DFT results

GGA-PBEsol gives AuSe$_{3}$SrY (space group Cmcm, #63) (remark: doubtful) a direction-averaged optical dielectric constant of 8.828 and a directionally averaged long-wavelength refractive index of 2.971.